Co3Cu3Sn2 (Pmmm)
functional: rev-vdW-DF2
density of states within about 0.2 eV of the Fermi energy: 0.941 states/eV per atom
spin polarization near EF: -43.46 %
maximum local spin moment: 0.729 μB

Cr2Ru3Ga (P4/mmm)
functional: GGA-PBEsol
density of states within about 0.2 eV of the Fermi energy: 0.915 states/eV per atom
spin polarization near EF: 64.52 %
G_VRH: 108.5 GPa
Hill-averaged Young's modulus: 283.7 GPa
C11: 350.0 GPa
C12: 159.0 GPa

Co4NiCu3 (R-3m)
functional: r²SCAN
density of states within about 0.2 eV of the Fermi energy: 0.794 states/eV per atom
spin polarization near EF: -63.55 %
maximum local spin moment: 1.931 μB

Ta6AlGa (Amm2)
functional: r²SCAN
density of states within about 0.2 eV of the Fermi energy: 0.430 states/eV per atom

YFe2GeP (I4mm), +2.4% uniaxial deformation along [110], cell otherwise fixed
functional: v2-sregTM
density of states within about 0.2 eV of the Fermi energy: 0.530 states/eV per atom

PbCdSe2 (P4/mmm)
functional: r²SCAN
density of states within about 0.2 eV of the Fermi energy: 0.450 states/eV per atom

L12 TiPd3
functional: GGA-PBEsol
density of states within about 0.2 eV of the Fermi energy: 0.557 states/eV per atom
mean magnitude of the group velocity on the Fermi surface: 2.074 10⁵ m/s
G_VRH: 102.4 GPa
Hill-averaged Young's modulus: 264.0 GPa
C11: 307.3 GPa
C12: 159.0 GPa

VIr4Co3 (I4/mmm)
functional: v2-sregTM
remark: doubtful
density of states within about 0.2 eV of the Fermi energy: 0.990 states/eV per atom
spin polarization near EF: -7.09 %
maximum local spin moment: 1.676 μB